Calculated properties

At the DFT-r2SCAN level, Mg3CrO6 (magnesium chromium oxide) (No. 146) (on the lattice of Mg3MoO6) shows a polycrystalline shear modulus in the Voigt-Reuss-Hill approximation of 39.58 GPa, a Hill-averaged Young's modulus of 101.2 GPa, an elastic stiffness constant C11 of 190.9 GPa, an elastic stiffness constant C12 of 60.04 GPa and an elastic stiffness constant C13 of 11.02 GPa.
According to PET-OMat-S (machine-learned potential), Ti2Al3Pt3 (R-3m) has a polycrystalline shear modulus in the Voigt-Reuss-Hill approximation of 74.38 GPa, a Hill-averaged Young's modulus of 191.8 GPa, an elastic stiffness constant C11 of 276.2 GPa, an elastic stiffness constant C12 of 96.61 GPa, an elastic stiffness constant C13 of 95.54 GPa and an elastic stiffness constant C33 of 242.1 GPa.
At the DFT-PBEsol level, Ba2UCdO6 (barium uranium cadmium oxide) (No. 225) shows a polycrystalline shear modulus in the Voigt-Reuss-Hill approximation of 46.63 GPa, a Hill-averaged Young's modulus of 123.1 GPa, a Voigt-Reuss-Hill Poisson ratio ν_VRH of 0.320, a longitudinal acoustic velocity (polycrystalline average) of 4.838 km s⁻¹ and a transverse acoustic velocity v_T in polycrystalline form of 2.488 km s⁻¹.
At the PET-OMat-S (machine-learned potential) level, the Fe-V compound Fe7V6 (No. 166) shows a polycrystalline shear modulus in the Voigt-Reuss-Hill approximation of 85.55 GPa, a Hill-averaged Young's modulus of 219.8 GPa, an elastic stiffness constant C11 of 308.5 GPa, an elastic stiffness constant C12 of 119.2 GPa, an elastic stiffness constant C13 of 104.0 GPa and an elastic stiffness constant C33 of 266.7 GPa.
At the MACE-MPA-0 (machine-learned potential) level, Ba2OHI (P-1) (P-1 order with 57% unlike pairs) shows a polycrystalline shear modulus in the Voigt-Reuss-Hill approximation of 10.91 GPa, a Hill-averaged Young's modulus of 27.71 GPa, an ω_max(Γ) of the simulation cell of 831.3 cm-1, an energy per atom referenced to the C2/m atomic arrangement of 18.11 meV per atom, a Voigt-Reuss-Hill Poisson ratio ν_VRH of 0.270 and a longitudinal acoustic velocity (polycrystalline average) of 2.755 km s⁻¹.
According to DFT-r2SCAN, Rb2PdH6 (rubidium palladium hydride) (No. 225) has a polycrystalline shear modulus in the Voigt-Reuss-Hill approximation of 7.49 GPa, a Hill-averaged Young's modulus of 19.30 GPa, an elastic stiffness constant C11 of 24.86 GPa, an elastic stiffness constant C12 of 10.48 GPa and an elastic stiffness constant C44 of 7.69 GPa.
According to BLYP, RbCdCl2Br (P4/mmm) (on the lattice of CsCdCl2Br) has a polycrystalline shear modulus in the Voigt-Reuss-Hill approximation of 9.11 GPa, a Hill-averaged Young's modulus of 23.80 GPa, an elastic stiffness constant C11 of 37.75 GPa, an elastic stiffness constant C12 of 12.43 GPa and an elastic stiffness constant C13 of 11.37 GPa.
According to MACE-MPA-0 (machine-learned potential), the Mg-Co-Ag-In compound MgCoAgIn (No. 111) has a polycrystalline shear modulus in the Voigt-Reuss-Hill approximation of 30.36 GPa, a Hill-averaged Young's modulus of 81.32 GPa, an elastic stiffness constant C11 of 104.5 GPa, an elastic stiffness constant C12 of 74.33 GPa, an elastic stiffness constant C13 of 77.18 GPa and an elastic stiffness constant C33 of 93.06 GPa.
At the MACE-MPA-0 (machine-learned potential) level, Mg2Al2MnS6 (magnesium aluminum manganese sulfide) (No. 12) shows a polycrystalline shear modulus in the Voigt-Reuss-Hill approximation of 42.02 GPa, a Hill-averaged Young's modulus of 103.9 GPa, a Voigt-Reuss-Hill Poisson ratio ν_VRH of 0.237, a longitudinal acoustic velocity (polycrystalline average) of 6.458 km s⁻¹, a transverse acoustic velocity v_T in polycrystalline form of 3.794 km s⁻¹ and an elastic-constant Debye temperature T_D of 476.9 K.
According to DFT-PBEsol, Rb3K2LiAs2 (rubidium potassium lithium arsenide) (No. 166) has a polycrystalline shear modulus in the Voigt-Reuss-Hill approximation of 7.28 GPa, a Hill-averaged Young's modulus of 18.75 GPa, an elastic stiffness constant C11 of 30.52 GPa, an elastic stiffness constant C12 of 11.63 GPa and an elastic stiffness constant C13 of 3.46 GPa.
According to MACE-MPA-0 (machine-learned potential), UPtCu4 (F-43m) has a polycrystalline shear modulus in the Voigt-Reuss-Hill approximation of 58.18 GPa, a Hill-averaged Young's modulus of 153.0 GPa, an elastic stiffness constant C11 of 211.8 GPa, an elastic stiffness constant C12 of 101.2 GPa, an elastic stiffness constant C44 of 60.21 GPa and a Voigt-Reuss-Hill Poisson ratio ν_VRH of 0.315.
At the PET-OMat-S (machine-learned potential) level, Ni3PdRu4Bi8 (P-3m1) shows a polycrystalline shear modulus in the Voigt-Reuss-Hill approximation of 37.63 GPa, a Hill-averaged Young's modulus of 100.3 GPa, an elastic stiffness constant C11 of 139.0 GPa, an elastic stiffness constant C12 of 86.23 GPa, an elastic stiffness constant C13 of 73.05 GPa and an elastic stiffness constant C33 of 160.1 GPa.
At the GFN1-xTB (tight binding) level, B4NP2As (No. 156) shows a polycrystalline shear modulus in the Voigt-Reuss-Hill approximation of 114.0 GPa, a Hill-averaged Young's modulus of 284.9 GPa, an elastic stiffness constant C11 of 334.1 GPa, an elastic stiffness constant C12 of 138.8 GPa, an elastic stiffness constant C13 of 70.44 GPa and an elastic stiffness constant C33 of 483.8 GPa.
According to PET-MAD-S 1.6 (machine-learned potential), the Hf-Zn-Al-Ga compound HfZn3AlGa2 (No. 15) has a polycrystalline shear modulus in the Voigt-Reuss-Hill approximation of 47.65 GPa, a Hill-averaged Young's modulus of 120.6 GPa, an ω_max(Γ) of the simulation cell of 316.0 cm-1, an energy relative to the C2/m ordering with 67% unlike pairs of 0.450 meV per atom, a Voigt-Reuss-Hill Poisson ratio ν_VRH of 0.265 and a longitudinal acoustic velocity (polycrystalline average) of 4.548 km s⁻¹.
According to PET-MAD-S 1.6 (machine-learned potential), NaIn3As2S2 (No. 115) has a polycrystalline shear modulus in the Voigt-Reuss-Hill approximation of 16.00 GPa, a Hill-averaged Young's modulus of 42.86 GPa, an elastic stiffness constant C11 of 81.13 GPa, an elastic stiffness constant C12 of 19.94 GPa, an elastic stiffness constant C13 of 35.02 GPa and an elastic stiffness constant C33 of 58.39 GPa.
According to PET-MAD-S 1.6 (machine-learned potential), Rb2Si3Te5 (C2/m) has a polycrystalline shear modulus in the Voigt-Reuss-Hill approximation of 7.66 GPa, a Hill-averaged Young's modulus of 20.39 GPa, a Voigt-Reuss-Hill Poisson ratio ν_VRH of 0.331, a longitudinal acoustic velocity (polycrystalline average) of 2.663 km s⁻¹, a transverse acoustic velocity v_T in polycrystalline form of 1.340 km s⁻¹ and an elastic-constant Debye temperature T_D of 137.1 K.
At the PET-OMat-S (machine-learned potential) level, the Hf-Ti-Fe compound Hf3TiFe2 (No. 38) shows a polycrystalline shear modulus in the Voigt-Reuss-Hill approximation of 45.21 GPa, a Hill-averaged Young's modulus of 120.9 GPa, a Voigt-Reuss-Hill Poisson ratio ν_VRH of 0.337, a longitudinal acoustic velocity (polycrystalline average) of 4.005 km s⁻¹, a transverse acoustic velocity v_T in polycrystalline form of 1.986 km s⁻¹ and an elastic-constant Debye temperature T_D of 259.2 K.
According to DFT-PBEsol, NaAg2ScCl6 (sodium silver scandium chloride) (No. 146) has a polycrystalline shear modulus in the Voigt-Reuss-Hill approximation of 8.20 GPa, a Hill-averaged Young's modulus of 22.82 GPa, an elastic stiffness constant C11 of 48.52 GPa, an elastic stiffness constant C12 of 31.94 GPa and an elastic stiffness constant C13 of 28.44 GPa.
At the SevenNet-l3i5 (machine-learned potential) level, Li4NiPtSe4 (lithium nickel platinum selenide) (No. 8) shows a polycrystalline shear modulus in the Voigt-Reuss-Hill approximation of 9.39 GPa, a Hill-averaged Young's modulus of 25.99 GPa, a Voigt-Reuss-Hill Poisson ratio ν_VRH of 0.384, a longitudinal acoustic velocity (polycrystalline average) of 3.005 km s⁻¹, a transverse acoustic velocity v_T in polycrystalline form of 1.306 km s⁻¹ and an elastic-constant Debye temperature T_D of 167.5 K.
At the PET-OMat-S (machine-learned potential) level, In3Al5As3Sb5 (No. 160) (on the lattice of Ga3Al5As3Sb5) shows a polycrystalline shear modulus in the Voigt-Reuss-Hill approximation of 24.33 GPa, a Hill-averaged Young's modulus of 65.06 GPa, an elastic stiffness constant C11 of 101.5 GPa, an elastic stiffness constant C12 of 49.47 GPa, an elastic stiffness constant C13 of 45.57 GPa and an elastic stiffness constant C33 of 115.8 GPa.
At the PET-OMat-S (machine-learned potential) level, Ta4Nb2C3 (tantalum niobium carbide) (No. 156) shows a polycrystalline shear modulus in the Voigt-Reuss-Hill approximation of 105.0 GPa, a Hill-averaged Young's modulus of 272.5 GPa, an elastic stiffness constant C11 of 409.7 GPa, an elastic stiffness constant C12 of 116.2 GPa, an elastic stiffness constant C13 of 135.6 GPa and an elastic stiffness constant C33 of 431.9 GPa.
According to DFT-PBEsol, FrAgCu2S2 (C2/m) has a polycrystalline shear modulus in the Voigt-Reuss-Hill approximation of 8.72 GPa, a Hill-averaged Young's modulus of 22.37 GPa, a Voigt-Reuss-Hill Poisson ratio ν_VRH of 0.283, a longitudinal acoustic velocity (polycrystalline average) of 2.378 km s⁻¹ and a transverse acoustic velocity v_T in polycrystalline form of 1.309 km s⁻¹.
At the DFT-PBEsol level, SnGe2SeTe2 (No. 139) shows a polycrystalline shear modulus in the Voigt-Reuss-Hill approximation of 34.15 GPa, a Hill-averaged Young's modulus of 84.98 GPa, an elastic stiffness constant C11 of 107.0 GPa, an elastic stiffness constant C12 of 58.18 GPa, an elastic stiffness constant C13 of 2.75 GPa and an elastic stiffness constant C33 of 157.1 GPa.
At the PET-OMat-S (machine-learned potential) level, NaRhSe2 (sodium rhodium selenide) (No. 166) shows a polycrystalline shear modulus in the Voigt-Reuss-Hill approximation of 25.64 GPa, a Hill-averaged Young's modulus of 66.33 GPa, an elastic stiffness constant C11 of 118.1 GPa, an elastic stiffness constant C12 of 36.30 GPa, an elastic stiffness constant C13 of 34.93 GPa and an elastic stiffness constant C33 of 59.44 GPa.
According to DFT-PBEsol, Y3In2N5 (yttrium indium nitride) (No. 71) has a polycrystalline shear modulus in the Voigt-Reuss-Hill approximation of 103.4 GPa, a Hill-averaged Young's modulus of 257.5 GPa, a Voigt-Reuss-Hill Poisson ratio ν_VRH of 0.245, a longitudinal acoustic velocity (polycrystalline average) of 6.674 km s⁻¹ and a transverse acoustic velocity v_T in polycrystalline form of 3.880 km s⁻¹.
At the PET-OMAD-S (machine-learned potential) level, the Mg-La-Pt-Li compound Mg4La2PtLi (No. 38) shows a polycrystalline shear modulus in the Voigt-Reuss-Hill approximation of 17.06 GPa, a Hill-averaged Young's modulus of 45.19 GPa, a Voigt-Reuss-Hill Poisson ratio ν_VRH of 0.325, a longitudinal acoustic velocity (polycrystalline average) of 3.622 km s⁻¹, a transverse acoustic velocity v_T in polycrystalline form of 1.846 km s⁻¹ and an elastic-constant Debye temperature T_D of 213.7 K.
At the PET-OMat-S (machine-learned potential) level, Ta3Cr3Ge2 (tantalum chromium germanide) (No. 155) shows a polycrystalline shear modulus in the Voigt-Reuss-Hill approximation of 82.68 GPa, a Hill-averaged Young's modulus of 214.8 GPa, an elastic stiffness constant C11 of 287.6 GPa, an elastic stiffness constant C12 of 127.5 GPa, an elastic stiffness constant C13 of 122.0 GPa and an elastic stiffness constant C33 of 282.8 GPa.
At the PET-OMAD-S (machine-learned potential) level, HfZrN2 (hafnium zirconium nitride) (No. 12) shows a polycrystalline shear modulus in the Voigt-Reuss-Hill approximation of 143.9 GPa, a Hill-averaged Young's modulus of 363.2 GPa, a Voigt-Reuss-Hill Poisson ratio ν_VRH of 0.262, a longitudinal acoustic velocity (polycrystalline average) of 6.464 km s⁻¹, a transverse acoustic velocity v_T in polycrystalline form of 3.672 km s⁻¹ and an elastic-constant Debye temperature T_D of 537.2 K.
At the PET-MAD-S 1.6 (machine-learned potential) level, BaLuTe2F (No. 123) shows a polycrystalline shear modulus in the Voigt-Reuss-Hill approximation of 31.85 GPa, a Hill-averaged Young's modulus of 79.10 GPa, an elastic stiffness constant C11 of 106.3 GPa, an elastic stiffness constant C12 of 26.88 GPa, an elastic stiffness constant C13 of 13.12 GPa and an elastic stiffness constant C33 of 141.6 GPa.
According to MACE-MPA-0 (machine-learned potential), In3GaP3Sb (Amm2) has a polycrystalline shear modulus in the Voigt-Reuss-Hill approximation of 26.81 GPa, a Hill-averaged Young's modulus of 70.33 GPa, a Voigt-Reuss-Hill Poisson ratio ν_VRH of 0.311, a Vickers hardness (empirical model) of 4.049 GPa, a longitudinal acoustic velocity (polycrystalline average) of 4.520 km s⁻¹ and a transverse acoustic velocity v_T in polycrystalline form of 2.366 km s⁻¹.
According to DFT-r2SCAN, Hf2ZrCo3 (P4/mmm) (remark: doubtful) has a polycrystalline shear modulus in the Voigt-Reuss-Hill approximation of 78.84 GPa, a Hill-averaged Young's modulus of 200.2 GPa, an elastic stiffness constant C11 of 251.2 GPa, an elastic stiffness constant C12 of 92.01 GPa, an elastic stiffness constant C13 of 88.19 GPa and an elastic stiffness constant C33 of 262.5 GPa.
At the PET-OMAD-S (machine-learned potential) level, Na3BiSe4 (sodium bismuth selenide) (No. 65) shows a polycrystalline shear modulus in the Voigt-Reuss-Hill approximation of 14.48 GPa, a Hill-averaged Young's modulus of 37.32 GPa, a Voigt-Reuss-Hill Poisson ratio ν_VRH of 0.289, a longitudinal acoustic velocity (polycrystalline average) of 3.152 km s⁻¹, a transverse acoustic velocity v_T in polycrystalline form of 1.718 km s⁻¹ and an elastic-constant Debye temperature T_D of 194.8 K.